Computed values

Q: What does PBEsol give for the (001) face of CrRu<sub>2</sub> in C2/m (18.1 Å thin film)?
A: The magnetization M is 0.15 μ_B/atom.

Task: estimate the HSE06 result for a (110) thin film of FePtSc<sub>2</sub> (around 11 Å in thickness).
Answer: magnetization M 0.31 μ_B/atom

Task: estimate the r2SCAN result for Cu<sub>2</sub>Ni<sub>3</sub> in R-3m.
Answer: magnetization M 0.38 μ_B/atom

Task: estimate the r2SCAN result for a (101) thin film of Mn<sub>2</sub>Ta<sub>3</sub>W (~12 Å thick ({310} of the parent cubic lattice), outermost Mn replaced by Fe).
Answer: magnetization M 0.26 μ_B/atom

Q: What does LDA give for the (100) face of CoO<sub>6</sub>PtSr<sub>2</sub> in I4/m (10.5 Å thin film)?
A: The magnetization M is 0.30 μ_B/atom.

Task: estimate the PBEsol result for Ni<sub>4</sub>PdPt<sub>3</sub> in P4mm.
Answer: magnetization M 0.52 μ_B/atom

Task: estimate the PBEsol+U result for NdSF in P4/nmm.
Answer: magnetization M 1.00 μ_B/atom

Q: What does HSEsol give for CrCs<sub>2</sub>F<sub>6</sub>Na in Fm-3m?
A: The magnetization M is 0.30 μ_B/atom.

Task: estimate the r2SCAN result for the (100) face of CuGe<sub>2</sub>O<sub>7</sub>Sr<sub>2</sub> in P-42<sub>1</sub>m (12.4 Å thin film).
Answer: magnetization M 0.08 μ_B/atom

Task: estimate the PBEsol result for Cs2InCrI6 in Fm-3m (remark: not the ground state).
Answer: magnetization M 0.30 μ_B/atom

Q: What does TASK give for Ir<sub>8</sub>MnRe in P4/m?
A: The magnetization M is 0.37 μ_B/atom.

Q: What does PBEsol give for the (100) surface of Mg2V3O8 in C2/m (14.6 Å film)?
A: The magnetization M is 0.18 μ_B/atom.